First-principles data

Formula; System; Theory; Remark; ²⁹Si isotropic hf coupling (Axx + Ayy + Azz)/3 [MHz]; Axial component b of the ²⁹Si hyperfine tensor (A∥ = a + 2b) [MHz]
β-silicon carbide; carbon vacancy adjacent to phosphorus on the silicon site, 3C polytype, charge +2, spin 1/2, about C3v symmetry, nucleus: Si with 3 C at 1.84 to 1.86 Å, 3.27 Å from the atom with the most spin, mean of 3 alike; r2SCAN on HSE06 geometries; the isotropic part lacks core polarization; -48.0; -8.08